## Hf2MoPt in P4/mmm, Zr at the Hf position, 1 in 16
r2SCAN results
lattice constant a: 3.336 Å
lattice constant c: 6.489 Å
mean distance from the doped site to its 14 nearest neighbours: 3.062 Å
change in volume per atom: 0.167 %

## HfTi4Al2C3 in R3m, Sn substituting for Al (next to 6 Al, 3 Hf and 3 Ti), 1 in 8
r2SCAN results
lattice constant a: 3.117 Å
lattice constant c: 49.05 Å
mean distance from the doped site to its 12 nearest neighbours: 3.045 Å
change in volume per atom: 0.588 %

## Mg2GeO4 in Fd-3m, S substituting for O, 1 in 32
r2SCAN results
lattice constant a: 8.322 Å
mean distance from the doped site to its nearest neighbour: 2.094 Å
change in volume per atom: 2.705 %

## AlB4N5 in P1
r2SCAN results
lattice constant a: 6.514 Å
lattice constant b: 7.990 Å
lattice constant c: 8.017 Å

## Pt3Si in C2/m, Ir at the Pt position (site 2 of 3), 1 in 24
r2SCAN results
lattice constant a: 7.699 Å
lattice constant b: 7.838 Å
lattice constant c: 5.385 Å
mean distance from the doped site to its 12 nearest neighbours: 2.785 Å
change in volume per atom: -0.333 %

## Cd6SSe2Te3 in Pmm2, As at the Se position, 1 in 4
r2SCAN results
lattice constant a: 4.462 Å
lattice constant b: 13.42 Å
lattice constant c: 6.248 Å
mean distance from the doped site to its 4 nearest neighbours: 2.614 Å
change in volume per atom: -0.329 %

## Ga6Se5S in P3m1, Ge substituting for Ga (site 4 of 6), 1 in 24
r2SCAN+D3(BJ) results
lattice constant a: 3.740 Å
lattice constant c: 23.92 Å
mean distance from the doped site to its 4 nearest neighbours: 2.467 Å
change in volume per atom: 0.507 %

## ordered Cd0.8Hg0.2S in Imm2
HSE06 results
lattice constant a: 4.171 Å
lattice constant b: 20.85 Å
lattice constant c: 5.898 Å
density: 5.247 g/cm³
mean distance to the nearest neighbour: 2.552 Å
shortest distance between two atoms: 2.550 Å
measured: Cd0.8Hg0.2S (phase not stated): density = 5.492 g/cm³ (orthorhombic, calculated from X-ray cell)

## trimanganese dinitride (Mn3N2) in I4/mmm, S at the N position, 1 in 10
PBEsol results
remark: not the ground state; doubtful
lattice constant a: 2.818 Å
lattice constant c: 12.15 Å
mean distance from the doped site to its 6 nearest neighbours: 2.232 Å
change in volume per atom: 4.266 %

## InPd2Pt in P4/mmm
r2SCAN results
lattice constant a: 4.039 Å
lattice constant c: 3.950 Å

## Be2CuGaTe4 in I-42m, Sb at the Te position, 1 in 16
r2SCAN results
lattice constant a: 5.818 Å
lattice constant c: 11.78 Å
mean distance from the doped site to its 4 nearest neighbours: 2.504 Å
change in volume per atom: -0.182 %

## B1 tantalum(IV) carbide, Al at the Ta position, 6.25% Al
r2SCAN results
lattice constant a: 4.451 Å
mean distance from the doped site to its 6 nearest neighbours: 2.177 Å
change in volume per atom: -0.781 %

## Pt2Ge in P31m, Co substituting for Ge (site 1 of 2), 1 in 9
r2SCAN results
lattice constant a: 6.765 Å
lattice constant c: 3.508 Å
mean distance from the doped site to its 9 nearest neighbours: 2.604 Å
change in volume per atom: -0.327 %

## tin ditelluride (SnTe2) in R-3m
rev-vdW-DF2 results
lattice constant a: 4.289 Å
lattice constant c: 35.71 Å
density: 6.547 g/cm³
mean distance to the nearest neighbour: 3.038 Å
mean spacing of the layers: 11.90 Å

## IrRh2Zn in I4/mmm, Ni at the Ir position, 1 in 8
r2SCAN results
lattice constant a: 3.815 Å
lattice constant c: 7.512 Å
mean distance from the doped site to its 12 nearest neighbours: 2.664 Å
change in volume per atom: -0.702 %

## NiRuW2 in P4/mmm, Ir at the Ru position, 1 in 8
r2SCAN results
lattice constant a: 3.809 Å
lattice constant c: 3.834 Å
mean distance from the doped site to its 12 nearest neighbours: 2.704 Å
change in volume per atom: 0.140 %

## LiSSeTl in C2, Te at the S position, 1 in 10
r2SCAN results
lattice constant a: 8.367 Å
lattice constant b: 11.86 Å
lattice constant c: 5.857 Å
mean distance from the doped site to its 4 nearest neighbours: 2.770 Å
change in volume per atom: 1.831 %

## CuHf4Rh in P4/mmm, Ag at the Cu position, 1 in 4
r2SCAN results
lattice constant a: 3.220 Å
lattice constant c: 10.93 Å
mean distance from the doped site to its 8 nearest neighbours: 2.910 Å
change in volume per atom: 1.341 %

## α-germanium(II) selenide, Te at the Ge position, 1 in 16
r2SCAN+rVV10 results
lattice constant a: 11.02 Å
lattice constant b: 3.809 Å
lattice constant c: 4.647 Å
mean distance from the doped site to its 3 nearest neighbours: 2.841 Å
change in volume per atom: 2.335 %

## ordered WGe0.5Si1.5 in Immm
r2SCAN results
lattice constant a: 4.585 Å
lattice constant b: 7.895 Å
lattice constant c: 9.174 Å
density: 10.49 g/cm³
mean distance to the nearest neighbour: 2.590 Å
shortest distance between two atoms: 2.560 Å

## Cd2ZnTe3 in C2, Bi substituting for Cd (site 1 of 3), 8.33% Bi
r2SCAN results
lattice constant a: 14.44 Å
lattice constant b: 6.379 Å
lattice constant c: 9.196 Å
mean distance from the doped site to its 4 nearest neighbours: 3.116 Å
change in volume per atom: 1.261 %

## Ba2O13Zr6 in C2/m
r2SCAN results
lattice constant a: 15.78 Å
lattice constant b: 4.175 Å
lattice constant c: 9.804 Å

## HfO2 in P42/nmc
r2SCAN results
lattice constant a: 3.561 Å
lattice constant c: 5.173 Å
density: 10.65 g/cm³
measured: HfO2 (phase not stated): density = 10.2 g/cm³

## GaPt6Ti in P4/mmm
r2SCAN results
lattice constant a: 3.918 Å
lattice constant c: 7.830 Å
density: 17.79 g/cm³
mean distance to the nearest neighbour: 2.752 Å
mean distance from Ga to its 12 nearest neighbours: 2.786 Å

## HfInRhRu in F-43m
r2SCAN results
lattice constant a: 6.417 Å

## BaZrSn2O7 in C2
HSE06 results
lattice constant a: 7.603 Å
lattice constant b: 9.180 Å
lattice constant c: 5.222 Å
density: 5.331 g/cm³
mean distance to the nearest neighbour: 2.006 Å
mean distance from Zr to its 6 nearest neighbours: 2.109 Å

## BMnSi in P2_1/m
PBEsol results
lattice constant a: 4.027 Å
lattice constant b: 2.847 Å
lattice constant c: 5.179 Å
density: 5.345 g/cm³
mean distance to the nearest neighbour: 1.983 Å
β of the conventional cell: 101.0 °

## Co8Si in I4/mmm
r2SCAN results
lattice constant a: 7.450 Å
lattice constant c: 3.521 Å
density: 8.490 g/cm³
mean distance to the nearest neighbour: 2.460 Å
shortest distance between two atoms: 2.442 Å

## AgCu7 in Fmmm, Au at the Ag position, 1 in 4
r2SCAN results
lattice constant a: 5.198 Å
lattice constant b: 7.219 Å
lattice constant c: 10.43 Å
mean distance from the doped site to its 12 nearest neighbours: 2.618 Å
change in volume per atom: 0.152 %

## AgPdZr in P6_3/mmc
r2SCAN results
lattice constant a: 4.748 Å
lattice constant c: 5.556 Å
density: 9.356 g/cm³
mean distance to the nearest neighbour: 2.753 Å
shortest distance between two atoms: 2.741 Å

## Nb2Ti3 in I4/mmm
r2SCAN results
lattice constant a: 3.448 Å
lattice constant c: 14.63 Å
density: 6.286 g/cm³
mean distance to the nearest neighbour: 2.824 Å
shortest distance between two atoms: 2.816 Å

## Ag6InAl in R-3
r2SCAN results
lattice constant a: 7.675 Å
lattice constant c: 8.565 Å
density: 8.996 g/cm³
mean distance to the nearest neighbour: 2.730 Å
shortest distance between two atoms: 2.710 Å